1. Cs2AgFeCl6 in Fm-3m, (110) surface, 7.1 Å film: MACE-MPA-0 (machine-learned potential) (remark: not the ground state) surface formation energy 0.13 J m⁻²
2. CuMn2S4 in Fd-3m: PBEsol C44 46.69 GPa, maximum local spin moment 2.362 μ_B, ν_VRH 0.322
3. CaCu2Al in R-3m: r2SCAN formation energy -0.28 eV atom⁻¹
4. LaAl3Ge2 in P63/mmc, neutral hydrogen in an interstitial position (H_{i}), 48-atom cell: rev-vdW-DF2 density of states within about 0.4 eV of the Fermi energy 0.396 states/eV per atom
5. ScTiSi in P4/nmm: optPBE-vdW density of states within about 0.2 eV of the Fermi energy 0.882 states/eV per atom, Voigt–Reuss–Hill shear modulus 52.74 GPa, modulus of elasticity (Hill average) 135.0 GPa, C11 141.6 GPa, C12 95.89 GPa, C13 58.46 GPa
6. YNi3Si3 in I4/mmm, substitutional gold on the nickel site (AuNi) (5-fold site), 1 in 12: LDA (remark: doubtful: it includes the strain energy of another functional's geometry) substitutional energy 1.15 eV
7. CaNiSb2 in P4/nmm, (100) surface, 8.6 Å film: PBEsol work function Φ 3.93 eV
8. SbSeO in C2, sheet, 2 layers: PBEsol calculated lowest direct band-gap energy E_dir 1.401 eV
9. Na2NbVS4 in P-6m2: B1WC (remark: doubtful: the step to a band edge, which was taken from another method's bands, may not hold here) calculated width of the largest electronic gap close to EF 0.909 eV, calculated electronic gap between occupied and empty levels 0.909 eV
10. Sn5SiGe6 in P1, Pb substituting for Sn (next to 3 Ge and 1 Sn), 1 in 10: rev-vdW-DF2 density of states within about 0.4 eV of the Fermi energy 0.118 states/eV per atom
11. Sc6ZnTe2(10-10) surface in P-62m, 20.0 Å film: HISS work function Φ 3.33 eV
12. ThNiAl(10-10) surface in P-62m, 6.0 Å film: HSE06 density of states within about 0.2 eV of the Fermi energy 0.602 states/eV per atom
13. Hf2NiSi2 in C2/m, neutral nickel-site vacancy (VNi), 30-atom cell, from the pure elements: r2SCAN+rVV10 (remark: doubtful: it includes the strain energy of another functional's geometry) formation enthalpy 2.03 eV
14. Ti4TaCo5 in P4/mmm, (101) surface, 11.4 Å film: r2SCAN density of states within about 0.2 eV of the Fermi energy 0.617 states/eV per atom, spin polarization near the Fermi level 49.19 %, maximum local spin moment 1.520 μ_B
15. NbVC in P3m1: HSE06 density of states within about 0.4 eV of the Fermi energy 0.335 states/eV per atom
16. ZrNbGa in P4/nmm, neutral niobium-site vacancy (VNb), 24-atom cell, from the pure elements: r2SCAN formation enthalpy 2.53 eV
17. AuO in C2/c, neutral gold-site vacancy (VAu) (next to 2 O), 32-atom cell: PBEsol density of states within about 0.4 eV of the Fermi energy 0.190 states/eV per atom
18. Fe2HfSi2(010) surface in Pbcm, 6.9 Å film: PBEsol+DMFT largest screened d-shell local moment in the paramagnetic phase 0.932 μ_B, max. instantaneous d moment 1.919 μ_B, m*/m_band 2.218
19. TaNb6(100) surface in I4/mmm, 8.2 Å film: HISS calculated bandgap 0.00 eV
20. TiMo4S8Se2, substitutional rhenium on the molybdenum site (ReMo) (site 2 of 4) in a sheet, 1 in 8: PBEsol (remark: doubtful) work function Φ 5.47 eV
21. copper monoxide in P42/mmc: MS2 density of states within about 0.4 eV of the Fermi energy 0.557 states/eV per atom
22. RhPt3Al4 in R3, neutral Rh vacancy, 32-atom cell: HISS density of states within about 0.4 eV of the Fermi energy 0.308 states/eV per atom
23. Mo5B2P in I4/mcm, substitutional tantalum on the molybdenum site (TaMo) (site 3 of 3), 5% Ta: PBEsol density of states within about 0.4 eV of the Fermi energy 0.626 states/eV per atom
24. ordered Al2.5Ga0.5NAs2 in Cm: PET-OMAD-S (machine-learned potential) average volume per atom 18.2 Å³ per atom